First-principles data

| Formula | Symmetry | Case | Theory | Remark | Result |
|---|---|---|---|---|---|
| BaZnTiSe4 | P4/nbm | (101) facet, 9.6 Å thick film | HSE06 | - | calculated VBM–CBM gap 2.44 eV |
| LaRu2GeP | I4mm | (100) facet, 4.1 Å thick film | r2SCAN | doubtful | mean density of states in a window of roughly ±0.2 eV centred on E_F 0.787 states/eV per atom |
| Ba2TiSe4 | I4/mmm | - | PBEsol | - | lowest Γ-point phonon frequency excluding acoustic modes (imaginary reported as negative) -44.29 cm-1 |
| Zr8Bi | I4/mmm | neutral Bi_{i} defect, 27-atom supercell | r²SCAN+SOC | - | mean density of states in a window of roughly ±0.4 eV centred on E_F 1.014 states/eV per atom |
| TaCu2Zn3 | P4/mmm | (110) facet, 8.0 Å thick film | LDA | doubtful: it includes the strain energy of another functional's geometry | surface formation energy 2.36 J m-2 |
| Hf2Zr2NbS10 | P3m1 | - | r2SCAN | - | mean density of states in a window of roughly ±0.4 eV centred on E_F 0.198 states/eV per atom |
| YZr3Al8 | R3m | Nb substituting for Zr (next to 12 Al and 4 Zr), 1 in 12 | PBEsol | - | mean density of states in a window of roughly ±0.4 eV centred on E_F 0.414 states/eV per atom |
| Sr2YS3 | P-3m1 | neutral S vacancy (next to 6 Sr), 24-atom cell | PBEsol | - | mean density of states in a window of roughly ±0.4 eV centred on E_F 0.329 states/eV per atom |
| Ru2CoCu4Al | R3m | Pd substituting for Ru (next to 3 Al, 1 Co, 7 Cu and 3 Ru), 1 in 8 | MVS | - | mean density of states in a window of roughly ±0.4 eV centred on E_F 0.558 states/eV per atom; spin polarization near the Fermi level -26.93 %; total spin magnetic moment of the cell 13.51 Bohr magnetons; largest local magnetic moment (spin contribution) 2.105 Bohr magnetons |
| ordered Rb2Al1.5In1.5 | Imm2 | - | HSE06 | - | crystal density 3.581 g/cc; mean NN distance 3.109 angstrom; unit-cell parameter a 6.791 angstrom; cell length b 15.76 angstrom; unit cell dimension c 6.650 angstrom; average bond length from In to its 4 closest atoms 2.846 angstrom |
| AgAuCdO4 | P-1 | - | HSE06 | - | ΔH_mix relative to Ag2CdO4 (I41/a) and Au2CdO4 (I41/a) -3.698 meV atom⁻¹ |
| ordered KFeAl0.5Ga0.5H6 | C2 | - | r2SCAN | - | enthalpy of formation -0.16 eV/atom |
| NbNi5 | F-43m | - | HSE06 | - | ν_VRH 0.300 |
| CsNaHgTe2 | C2/m | neutral V_{Cs} defect, 30-atom supercell | HISS | - | calculated widest gap in the density of states around E_F 2.420 eV; total spin magnetic moment of the cell 1 Bohr magnetons; largest local magnetic moment (spin contribution) 0.140 Bohr magnetons |
| Ba5Ta2Nb2O15 | P3m1 | - | r²SCAN+rVV10 | doubtful: it includes the strain energy of another functional's geometry | enthalpy of formation -3.32 eV/atom |
| ZrTi2Sn2S10 | C2/m | sheet, 2 layers | LDA | - | effective mass of electrons 0.53 m_e |
| YAgTe2 | P-421m | - | LDA | - | enthalpy of formation -0.91 eV/atom |
| AgCuIn2S4 | I-42m | - | N12 | - | volume 22.3 A^3/atom |
| zinc blende mercury selenide | F-43m | Cr_{Hg} defect, site fraction 1/16 | TM | - | calculated energy gap between occupied and unoccupied states 0.000 eV |
| lanthanum vanadate | I41/a | (001) facet, 5.9 Å thick film | LDA | - | E_vac − E_CBM 3.80 eV |
| Y2ScZn | P4mm | - | WC | doubtful: it includes the strain energy of another functional's geometry | enthalpy of formation -0.11 eV/atom |
| CeRu2P2 | I4/mmm | (100) facet, 8.0 Å thick film | TASK | - | vacuum work function 3.49 eV |
| Pt4Ni5 | - | film with its surfaces parallel to the (100) planes, film thickness ~8 Å, {110}-oriented with respect to the parent cubic axes, Co in place of the outermost Ni | HSEsol | doubtful: the cells may be in different spin or electronic states, so their differences needn't come from the stated change | vacuum work function 4.65 eV |
| Zr2TiPt2Ni | P21/m | - | MACE-MPA-0 (machine-learned potential) | doubtful: the cell and its end members may not have kept one structure | ΔH_mix relative to Ti3Pt2Ni (P21/m) and Zr3Pt2Ni (P21/m) 22.96 meV atom⁻¹ |